Calculated properties

According to HSE06+D3, MgAl$_3$NOF$_{12}$ [Cm] has a calculated least direct gap of 4.49 eV, a density of 2.56 g/cm³ and an energy above competing phases of 4 meV/atom. According to r²SCAN, Ga$_3$SiCN$_3$ [Pm] has a bulk modulus of 205 GPa. According to r²SCAN, KGa$_2$F$_6$ [Fm$\bar{3}$m] has a width of the clear window above the lowest plasmon of 6.60 eV, a width of the hyperbolic range of photon energy of 0.00 eV, a chroma C* of 94, a lightness L* of 88, a redness a* of -8 and a yellowness b* of 93. According to HSE06+D3, Ag2ZnGeTe4 [Pc] has an energy of formation of -0.18 eV/atom. At the r²SCAN level, the (20$\bar{2}$5) facet of Ti$_5$Ta$_7$C$_8$ [R3m] shows a surface energy of 2.35 J/m2. At the r²SCAN with the coupling to phonons level, Zr2Nb2Zn [I4/mmm] (spin-orbit: if heavy) shows a Sommerfeld coefficient γ in r2SCAN, with any correction for spin-orbit coupling of 28.31 mJ/(mol K²). According to PBEsol, the (103) facet of ReRuAl [P4mm] has a surface energy of 2.73 J/m2. At the r²SCAN level, YSbSe3 [Pnma] shows a volume of 26.8 Å³/atom.